Computed values

crystal; case; functional; remark; log10 of the net rate per site in s⁻¹, ignoring competing reactions (150 °C); log10 of the net rate per site in s⁻¹, ignoring competing reactions (250 °C); log10 of the net rate per site in s⁻¹, ignoring competing reactions (350 °C)
SiOCH, modeled as methylated amorphous SiO₂ with 2.8 Si-CH₃ and 1.4 OH per nm²; "reaction C-H* + RuO4 → C-(RuO4·H)* at a full inhibitor layer of methanesulfonic acid (bound by MeSO3H + OH* → CH3SO3* + H2O; 0.7 per nm²), 1.45 nm² cell, gas at 10 Pa"; transition-state theory on r2SCAN+rVV10; "not checked against measurements; one patch of a glass that a learned potential made; the product can fall back, so it assumes a further step that takes 1 s; the slab may have a lower form; with estimated vibrations"; -9.0; -7.4; -8.0
amorphous Si3N4 with 4.3 NH2 and 4.3 NH per nm²; "reaction [C4H10O3Si]H* + HfCl4 → [C4H10O3Si]HfCl3* + HCl at a full inhibitor layer of butyltrihydroxysilane (bound by Si(nBu)(OH)3 + NH2* → SiC4H11O3* + NH3; 3.4 per nm²), 1.16 nm² cell, gas at 10 Pa"; transition-state theory on optB88-vdW//r2SCAN+rVV10; "not checked against measurements; from a constrained structure, not a true saddle; its edge-sharing tetrahedra may be unusually reactive; one patch of a glass that a learned potential made; the slab has a lower form; the top may be a constrained point on the way into the layer; with estimated vibrations"; 4.1; 3.4; 2.7